## Cd$_{2}$P$_{2}$Se$_{6}$ [R$\bar{3}$]
r2SCAN+rVV10 results
conduction-band effective mass parallel to the ab plane: 0.16 m₀
electron effective mass m$_{e}$* along the c direction: 0.90 m₀